First-principles data

Formula & Symmetry & Method & ε′(633 nm) & Imaginary relative permittivity (2nk) at 633 nm \\
\hline
NiPdZnGa & P4mm & r2SCAN & -4.9 & 9.6 \\
K3Hg4F12 & Im-3 & r2SCAN & 1.8 & 0.07 \\
Y3Mg3Rh2Pt & P-62m & r2SCAN & -5.5 & 18 \\
HfZr3Bi2P2 & P3m1 & r2SCAN & 5.4 & 18 \\